Simulation summary

Q: What does r2SCAN+rVV10 give for K₇TaAs₄ (potassium tantalum arsenide) in Pmn2₁?
A: The tantalum electric field gradient (V_zz) is 2.54 ×10²¹ V/m², the EFG asymmetry parameter η at the Ta site is 0.70, the Ta quadrupolar coupling constant C_Q (absolute value) is 194 MHz and the frequency of the uppermost Ta NQR line is 39.5 MHz.

Task: estimate the DFT-r2SCAN result for Hf3NiAl2N in Fd-3m.
Answer: hafnium electric field gradient (V_zz) -11.0 ×10²¹ V/m², EFG asymmetry parameter η at the Hf site 0.44, Hf quadrupolar coupling constant C_Q (absolute value) 893 MHz, frequency of the uppermost Hf NQR line 187 MHz, nickel electric field gradient (V_zz) -2.62 ×10²¹ V/m² and EFG asymmetry parameter η at the Ni site 0.00

Task: estimate the r2SCAN+U result for CrBaAsO₆ in P312.
Answer: oxygen electric field gradient (V_zz) 6.94 ×10²¹ V/m², EFG asymmetry parameter η at the O site 0.64, O quadrupolar coupling constant C_Q (absolute value) 4.30 MHz and frequency of the uppermost O NQR line 1.21 MHz

Q: What does DFT-r2SCAN give for intermetallic HfNiZn₅ in P4/mmm?
A: The hafnium electric field gradient (V_zz) is -9.21 ×10²¹ V/m², the EFG asymmetry parameter η at the Hf site is 0.00, the Hf quadrupolar coupling constant C_Q (absolute value) is 750 MHz, the frequency of the uppermost Hf NQR line is 161 MHz, the nickel electric field gradient (V_zz) is -0.35 ×10²¹ V/m² and the EFG asymmetry parameter η at the Ni site is 0.00.

Q: What does DFT-r2SCAN give for Be₄Na₁₀Si₄O₁₇ in P4̄3m?
A: The beryllium electric field gradient (V_zz) is 0.196 ×10²¹ V/m², the EFG asymmetry parameter η at the Be site is 0.00, the Be quadrupolar coupling constant C_Q (absolute value) is 0.251 MHz, the frequency of the uppermost Be NQR line is 0.126 MHz, the silicon electric field gradient (V_zz) is -2.18 ×10²¹ V/m² and the EFG asymmetry parameter η at the Si site is 0.00.

Task: estimate the DFT-r2SCAN result for intermetallic Pd₂AgZn₃ in P4/mmm.
Answer: palladium electric field gradient (V_zz) 3.51 ×10²¹ V/m², EFG asymmetry parameter η at the Pd site 0.00, Pd quadrupolar coupling constant C_Q (absolute value) 55.9 MHz, frequency of the uppermost Pd NQR line 16.8 MHz, silver electric field gradient (V_zz) 2.94 ×10²¹ V/m² and EFG asymmetry parameter η at the Ag site 0.00

Q: What does DFT-r2SCAN give for intermetallic Zr₃Rh in Cmcm?
A: The rhodium electric field gradient (V_zz) is 11.8 ×10²¹ V/m² and the EFG asymmetry parameter η at the Rh site is 0.39.

Task: estimate the DFT-r2SCAN result for CaLa2CoSn in P4/mmm.
Answer: calcium electric field gradient (V_zz) -3.66 ×10²¹ V/m², EFG asymmetry parameter η at the Ca site 0.00, Ca quadrupolar coupling constant C_Q (absolute value) 3.61 MHz, frequency of the uppermost Ca NQR line 0.773 MHz, lanthanum electric field gradient (V_zz) 21.1 ×10²¹ V/m² and EFG asymmetry parameter η at the La site 0.42

Q: What does r2SCAN+U give for KLiCeBr₅ (potassium lithium cerium bromide) in C2/c?
A: The potassium electric field gradient (V_zz) is 1.89 ×10²¹ V/m², the EFG asymmetry parameter η at the K site is 0.37, the K quadrupolar coupling constant C_Q (absolute value) is 2.76 MHz, the frequency of the uppermost K NQR line is 1.41 MHz, the lithium electric field gradient (V_zz) is 0.024 ×10²¹ V/m² and the EFG asymmetry parameter η at the Li site is 0.39.

Q: What does r2SCAN+rVV10 give for NaAgC₅O₅·2H₂O in Pbcm?
A: The sodium electric field gradient (V_zz) is -0.61 ×10²¹ V/m², the EFG asymmetry parameter η at the Na site is 0.02, the Na quadrupolar coupling constant C_Q (absolute value) is 1.54 MHz, the frequency of the uppermost Na NQR line is 0.769 MHz, the silver electric field gradient (V_zz) is -10.7 ×10²¹ V/m² and the EFG asymmetry parameter η at the Ag site is 0.95.

Q: What does r2SCAN+U give for olivine FePO₄?
A: The iron electric field gradient (V_zz) is -11.2 ×10²¹ V/m², the EFG asymmetry parameter η at the Fe site is 0.60, the phosphorus electric field gradient (V_zz) is 1.17 ×10²¹ V/m² and the EFG asymmetry parameter η at the P site is 0.20.

Task: estimate the r2SCAN+U result for Ti₃Mn₅CaSr₇O₂₄ in Cm.
Answer: calcium electric field gradient (V_zz) -0.89 ×10²¹ V/m², EFG asymmetry parameter η at the Ca site 0.27, Ca quadrupolar coupling constant C_Q (absolute value) 0.882 MHz and frequency of the uppermost Ca NQR line 0.187 MHz

Q: What does r2SCAN+rVV10 give for HgBe₂In₂I₆ (mercury beryllium indium iodide) in P1̄?
A: The beryllium electric field gradient (V_zz) is 0.23 ×10²¹ V/m², the EFG asymmetry parameter η at the Be site is 0.91, the Be quadrupolar coupling constant C_Q (absolute value) is 0.293 MHz, the frequency of the uppermost Be NQR line is 0.166 MHz, the indium electric field gradient (V_zz) is -9.76 ×10²¹ V/m² and the EFG asymmetry parameter η at the In site is 0.41.

Task: estimate the DFT-r2SCAN result for KLiCdO₂ (potassium lithium cadmium oxide) in C2/m.
Answer: potassium electric field gradient (V_zz) -2.78 ×10²¹ V/m², EFG asymmetry parameter η at the K site 0.03, K quadrupolar coupling constant C_Q (absolute value) 4.05 MHz, frequency of the uppermost K NQR line 2.02 MHz, lithium electric field gradient (V_zz) -0.08 ×10²¹ V/m² and EFG asymmetry parameter η at the Li site 0.53

Task: estimate the DFT-r2SCAN result for YNi₂Ge (yttrium nickel germanide) in P6₃/mmc.
Answer: germanium electric field gradient (V_zz) 9.37 ×10²¹ V/m², EFG asymmetry parameter η at the Ge site 0.00, Ge quadrupolar coupling constant C_Q (absolute value) 44.4 MHz and frequency of the uppermost Ge NQR line 7.40 MHz

Task: estimate the DFT-r2SCAN result for SrHCl in P4/nmm.
Answer: strontium electric field gradient (V_zz) 0.74 ×10²¹ V/m², EFG asymmetry parameter η at the Sr site 0.00, Sr quadrupolar coupling constant C_Q (absolute value) 5.48 MHz, frequency of the uppermost Sr NQR line 0.913 MHz, hydrogen electric field gradient (V_zz) 0.008 ×10²¹ V/m² and EFG asymmetry parameter η at the H site 0.00

Q: What does DFT-r2SCAN give for intermetallic LaV₂Al₂₀ in Fd3̄m?
A: The lanthanum electric field gradient (V_zz) is 0.00 ×10²¹ V/m², the vanadium electric field gradient (V_zz) is -2.13 ×10²¹ V/m², the EFG asymmetry parameter η at the V site is 0.00, the V quadrupolar coupling constant C_Q (absolute value) is 2.67 MHz and the frequency of the uppermost V NQR line is 0.573 MHz.

Task: estimate the r2SCAN+U result for Na₄FeO₄ (sodium iron oxide) in P1̄.
Answer: iron electric field gradient (V_zz) 2.98 ×10²¹ V/m² and EFG asymmetry parameter η at the Fe site 0.65

Q: What does DFT-r2SCAN give for Ag₂S (silver sulfide) in P2₁2₁2₁?
A: The sulfur electric field gradient (V_zz) is -2.88 ×10²¹ V/m², the EFG asymmetry parameter η at the S site is 0.75, the S quadrupolar coupling constant C_Q (absolute value) is 4.83 MHz and the frequency of the uppermost S NQR line is 2.63 MHz.

Q: What does DFT-r2SCAN give for intermetallic Ca₈Au₂Ga in Cm?
A: The gallium electric field gradient (V_zz) is 3.79 ×10²¹ V/m², the EFG asymmetry parameter η at the Ga site is 0.00, the Ga quadrupolar coupling constant C_Q (absolute value) is 15.7 MHz and the frequency of the uppermost Ga NQR line is 7.83 MHz.

Task: estimate the DFT-r2SCAN result for intermetallic V₂Mo₈Al in C2/m.
Answer: vanadium electric field gradient (V_zz) -1.78 ×10²¹ V/m², EFG asymmetry parameter η at the V site 0.49, V quadrupolar coupling constant C_Q (absolute value) 2.23 MHz, frequency of the uppermost V NQR line 0.467 MHz, aluminum electric field gradient (V_zz) 0.10 ×10²¹ V/m² and EFG asymmetry parameter η at the Al site 0.02

Task: estimate the r2SCAN+rVV10 result for Ca₅PbCl₁₂ (calcium lead chloride) in C2/m.
Answer: lead electric field gradient (V_zz) 10.8 ×10²¹ V/m² and EFG asymmetry parameter η at the Pb site 0.00

Task: estimate the DFT-r2SCAN result for Ag2ZnIn2 in C2/c.
Answer: silver electric field gradient (V_zz) 4.58 ×10²¹ V/m², EFG asymmetry parameter η at the Ag site 0.71, zinc electric field gradient (V_zz) -3.76 ×10²¹ V/m², EFG asymmetry parameter η at the Zn site 0.39, Zn quadrupolar coupling constant C_Q (absolute value) 11.1 MHz and frequency of the uppermost Zn NQR line 3.23 MHz

Task: estimate the DFT-r2SCAN result for ZrCoSi₃ (zirconium cobalt silicide) in Cmmm.
Answer: zirconium electric field gradient (V_zz) 2.70 ×10²¹ V/m², EFG asymmetry parameter η at the Zr site 0.30, Zr quadrupolar coupling constant C_Q (absolute value) 11.5 MHz, frequency of the uppermost Zr NQR line 3.39 MHz, cobalt electric field gradient (V_zz) -1.73 ×10²¹ V/m² and EFG asymmetry parameter η at the Co site 0.24